DFT results

formula	space group	theory	result
PdPt2Au8	C2/m	r²SCAN	ε2 at 0.5 eV excluding the intraband (Drude) term 106; ε2 at 0.75 eV excluding the intraband (Drude) term 30; ε2 at 1 eV excluding the intraband (Drude) term 22; ε2 at 1.25 eV excluding the intraband (Drude) term 22; ε2 at 1.5 eV excluding the intraband (Drude) term 20; ε2 at 2 eV excluding the intraband (Drude) term 17
MgPt5Au2	I4/mmm	r²SCAN	ε2 at 3 eV excluding the intraband (Drude) term 12; ε2 at 5 eV excluding the intraband (Drude) term 5.4
La3YAg2	Pmc21	r²SCAN	ε2 at 3 eV excluding the intraband (Drude) term 8.3; ε2 at 5 eV excluding the intraband (Drude) term 3.9
CuAgZn	C2/m	r²SCAN	ε2 at 0.5 eV excluding the intraband (Drude) term 50; ε2 at 0.75 eV excluding the intraband (Drude) term 19; ε2 at 1 eV excluding the intraband (Drude) term 6.8; ε2 at 1.25 eV excluding the intraband (Drude) term 3.2; ε2 at 1.5 eV excluding the intraband (Drude) term 1.9; ε2 at 2 eV excluding the intraband (Drude) term 1.7
LaAsO	P21/m	r²SCAN	ε2 at 3 eV excluding the intraband (Drude) term 5.0; ε2 at 5 eV excluding the intraband (Drude) term 8.7
Ca2Pt7Al12	P-6	r²SCAN	ε2 at 3 eV excluding the intraband (Drude) term 12; ε2 at 5 eV excluding the intraband (Drude) term 7.3
Hf2ZrBi	P4/mmm	r²SCAN	ε2 at 0.5 eV excluding the intraband (Drude) term 28; ε2 at 0.75 eV excluding the intraband (Drude) term 21; ε2 at 1 eV excluding the intraband (Drude) term 30; ε2 at 1.25 eV excluding the intraband (Drude) term 19; ε2 at 1.5 eV excluding the intraband (Drude) term 18; ε2 at 2 eV excluding the intraband (Drude) term 19
Hf4AgIn5	P4/mmm	r²SCAN	ε2 at 0.5 eV excluding the intraband (Drude) term 34; ε2 at 0.75 eV excluding the intraband (Drude) term 27; ε2 at 1 eV excluding the intraband (Drude) term 19; ε2 at 1.25 eV excluding the intraband (Drude) term 18; ε2 at 1.5 eV excluding the intraband (Drude) term 22; ε2 at 2 eV excluding the intraband (Drude) term 22
MgTiAl2	P4/mmm	r²SCAN	ε2 at 0.5 eV excluding the intraband (Drude) term 45; ε2 at 0.75 eV excluding the intraband (Drude) term 68; ε2 at 1 eV excluding the intraband (Drude) term 33; ε2 at 1.25 eV excluding the intraband (Drude) term 22; ε2 at 1.5 eV excluding the intraband (Drude) term 22; ε2 at 2 eV excluding the intraband (Drude) term 21
Y2MnFeCl2	P3m1	r2SCAN+rVV10	ε2 at 3 eV excluding the intraband (Drude) term 6.7; ε2 at 5 eV excluding the intraband (Drude) term 5.0
Ag4Sn2Te5	R-3m	r2SCAN+rVV10	ε2 at 3 eV excluding the intraband (Drude) term 15; ε2 at 5 eV excluding the intraband (Drude) term 5.7
Sr2La4As3O2	I4/mmm	r2SCAN+rVV10	ε2 at 3 eV excluding the intraband (Drude) term 9.3; ε2 at 5 eV excluding the intraband (Drude) term 6.2
Sr2InSn2	P4/mnc	r²SCAN	ε2 at 0.5 eV excluding the intraband (Drude) term 39; ε2 at 0.75 eV excluding the intraband (Drude) term 43; ε2 at 1 eV excluding the intraband (Drude) term 31; ε2 at 1.25 eV excluding the intraband (Drude) term 28; ε2 at 1.5 eV excluding the intraband (Drude) term 23; ε2 at 2 eV excluding the intraband (Drude) term 17
Y2Zn	I4/mmm	r²SCAN	ε2 at 0.5 eV excluding the intraband (Drude) term 39; ε2 at 0.75 eV excluding the intraband (Drude) term 41; ε2 at 1 eV excluding the intraband (Drude) term 37; ε2 at 1.25 eV excluding the intraband (Drude) term 31; ε2 at 1.5 eV excluding the intraband (Drude) term 21; ε2 at 2 eV excluding the intraband (Drude) term 13
Ca2Rh4GaSn3	P-4m2	r²SCAN	ε2 at 0.5 eV excluding the intraband (Drude) term 90; ε2 at 0.75 eV excluding the intraband (Drude) term 52; ε2 at 1 eV excluding the intraband (Drude) term 34; ε2 at 1.25 eV excluding the intraband (Drude) term 26; ε2 at 1.5 eV excluding the intraband (Drude) term 21; ε2 at 2 eV excluding the intraband (Drude) term 13
La4ScSb5	I4/mmm	r2SCAN+rVV10	ε2 at 0.5 eV excluding the intraband (Drude) term 4.8; ε2 at 0.75 eV excluding the intraband (Drude) term 11; ε2 at 1 eV excluding the intraband (Drude) term 12; ε2 at 1.25 eV excluding the intraband (Drude) term 14; ε2 at 1.5 eV excluding the intraband (Drude) term 13; ε2 at 2 eV excluding the intraband (Drude) term 11